Q: What does r2SCAN+D3(BJ) give for BiP3O4F4 (P1)?
A: The heat of formation is -2.01 eV/atom.

Task: estimate the DFT (LDA) result for Ga2Al2ScN5 (R3m).
Answer: heat of formation -1.34 eV/atom

Task: estimate the DFT-HSE06 result for La2ScSnN (P4/mmm) (remark: doubtful: it includes the strain energy of another functional's geometry).
Answer: heat of formation -1.08 eV/atom

Task: estimate the DFT-r2SCAN result for WRe2V3P6 (P-31m).
Answer: heat of formation -0.61 eV/atom

Task: estimate the PBEsol+D3(BJ) result for Sb4Se3Te3 (Cm) (remark: doubtful: it includes the strain energy of another functional's geometry).
Answer: heat of formation -0.17 eV/atom

Task: estimate the rev-vdW-DF2 result for SnZn2GeO6 (R3) (remark: doubtful: it includes the strain energy of another functional's geometry).
Answer: heat of formation -1.69 eV/atom

Task: estimate the DFT-PBEsol result for SnInAu10 (C2/m).
Answer: heat of formation -0.06 eV/atom

Task: estimate the DFT-HSE06 result for GaIn3As4 (P-4m2).
Answer: heat of formation -0.36 eV/atom